{"compound": "Fm-3m Ir2P(110) on Pbca ZnAs(010)", "method": "r2SCAN+rVV10", "shortest interatomic distance across the interface [Å]": 2.45, "dipole potential step across the interface [eV]": 0.26}
{"compound": "cubic VTc (110)/cubic Cu2O (110) interface", "method": "r2SCAN+rVV10", "shortest interatomic distance across the interface [Å]": 1.93, "dipole potential step across the interface [eV]": 0.74}
{"compound": "tetragonal TiAl (101)/monoclinic TiS3 (001) interface", "method": "r2SCAN+rVV10", "shortest interatomic distance across the interface [Å]": 2.25, "dipole potential step across the interface [eV]": -0.46}
{"compound": "cubic CuS2 (110)/rhombohedral BiFeO3 (11-20) interface", "method": "r2SCAN+rVV10", "shortest interatomic distance across the interface [Å]": 1.90, "dipole potential step across the interface [eV]": 0.00}
{"compound": "hexagonal Nb5N6 (10-10)/orthorhombic MgSiN2 (010) interface", "method": "r2SCAN+rVV10", "shortest interatomic distance across the interface [Å]": 2.08, "dipole potential step across the interface [eV]": 0.05}
{"compound": "hexagonal NbB2 (10-11)/cubic Rb2Te (110) interface", "method": "r2SCAN+rVV10", "shortest interatomic distance across the interface [Å]": 2.91, "dipole potential step across the interface [eV]": 2.09}
{"compound": "hexagonal Ti2AlN (0001)/monoclinic GaTe (20-1) interface", "method": "r2SCAN+rVV10", "shortest interatomic distance across the interface [Å]": 2.58, "dipole potential step across the interface [eV]": 0.38}
{"compound": "orthorhombic Ir2Si (010)/rhombohedral Al2O3 (11-23) interface", "method": "r2SCAN+rVV10", "shortest interatomic distance across the interface [Å]": 1.76, "dipole potential step across the interface [eV]": 1.51}
{"compound": "trigonal Sb2Te (0001)/hexagonal AuSn (0001) interface", "method": "r2SCAN+rVV10", "shortest interatomic distance across the interface [Å]": 2.86, "ΔΦ (film relative to the substrate) [eV]": -0.34}
{"compound": "tetragonal Ta5Ge3 (110)/tetragonal InGaSb2 (100) [zincblende (110)] interface", "method": "r2SCAN+rVV10", "shortest interatomic distance across the interface [Å]": 2.53, "dipole potential step across the interface [eV]": -0.27}
{"compound": "cubic Pd (111)/monoclinic Y2MoO6 (110) interface", "method": "r2SCAN+rVV10", "shortest interatomic distance across the interface [Å]": 2.10, "dipole potential step across the interface [eV]": -0.46}
{"compound": "Pm-3m Ti3AlN(100) on P21/c As2Se3(010)", "method": "r2SCAN+rVV10", "shortest interatomic distance across the interface [Å]": 2.55, "dipole potential step across the interface [eV]": -1.23}